DFT results

Within PBEsol on r2SCAN geometries, the recoil ejection of CuH from the surface of H/Cu(111) at a coverage of 6.1 atoms/nm² (kick along the outward normal to the group CuH as a whole with ligands that it shared with its neighbours, which has 9 Cu-Cu, 1 Cu-H and 2 H-Cu bonds to the surface and whose Cu lies 0.94 Å below the highest atom, 0.66 nm² cell at 0 K) (remark: the same calculation in r2SCAN missed its lab check on differences between elements' cohesive energies) is found to have an unrelaxed removal energy of neutral CuH (all atoms fixed) of 5.21 eV. Within RPBE on r2SCAN geometries, the recoil ejection of O from the surface of O/Ru(0001) at a coverage of 7.9 atoms/nm² (kick along the outward normal to the O atom, which has 3 O-Ru bonds to the surface and is outermost, 0.76 nm² cell at 0 K) (remark: the same calculation in r2SCAN missed its lab check on differences between elements' cohesive energies) is found to have an unrelaxed removal energy of neutral O (all atoms fixed) of 5.04 eV. Within RPBE on r2SCAN geometries, the recoil ejection of HfF5 from the surface of monoclinic HfO2(-111), initially bare, with O replaced by 2 F at 10.7 per nm² (kick along the outward normal to the group HfF5 as a whole with ligands that it shared with its neighbours, which has 2 Hf-F and 3 F-Hf bonds to the surface and whose Hf lies 1.89 Å below the highest atom, 1.31 nm² cell at 0 K) (remark: not checked against measurements) is found to have an unrelaxed removal energy of neutral HfF5 (all atoms fixed) of 10.86 eV. The recoil ejection of Si(OH) from the surface of Si0.5Ge0.5(100), with OH on each dimer's Si and H on its Ge, on alternate sides of the row (kick along the outward normal to the group Si(OH) as a whole, which has 3 Si-Ge bonds to the surface and whose Si lies 2.10 Å below the highest atom, 1.22 nm² cell at 0 K) was studied in PBEsol on r2SCAN geometries (remark: not checked against measurements), where its unrelaxed removal energy of neutral Si(OH) (all atoms fixed) equals 5.64 eV. Within RPBE on r2SCAN geometries, the recoil ejection of Al from the surface of initially bare Al(111), then modified (added O: 3.6 per nm²) (kick along the outward normal to the Al atom, which has 6 Al-Al and 2 Al-O bonds to the surface and lies 0.61 Å below the highest atom, 0.83 nm² cell at 0 K) (remark: the same calculation in r2SCAN missed its lab check on differences between elements' cohesive energies) is found to have an unrelaxed removal energy of neutral Al (all atoms fixed) of 5.20 eV. Within PBEsol on r2SCAN geometries, the recoil ejection of Ir from the surface of clean Ir(111) (kick along the outward normal to the Ir atom, which has 9 Ir-Ir bonds to the surface and is outermost, 0.76 nm² cell at 0 K) (remark: the same calculation in r2SCAN missed its lab check on differences between elements' cohesive energies) is found to have an unrelaxed removal energy of neutral Ir (all atoms fixed) of 10.39 eV. The recoil ejection of F from the surface of GaN(0001) with an F to top-Ga ratio of 3:4 (kick along the outward normal to the F atom, which has 2 F-Ga bonds to the surface and lies 0.50 Å below the highest atom, 1.05 nm² cell at 0 K) was studied in HSE06 on r2SCAN geometries (remark: not checked against measurements), where its unrelaxed removal energy of neutral F (all atoms fixed) equals 5.77 eV. Within RPBE on r2SCAN geometries, the recoil ejection of H from the surface of H-covered Si(111) (one H on each first-layer Si) after incorporating 0.9 HCl units per nm² of surface (kick along the outward normal to the H atom, which has 1 H-Si bond to the surface and is outermost, 1.15 nm² cell at 0 K) (remark: the same calculation in r2SCAN missed its lab check on differences between elements' cohesive energies) is found to have an unrelaxed removal energy of neutral H (all atoms fixed) of 3.31 eV.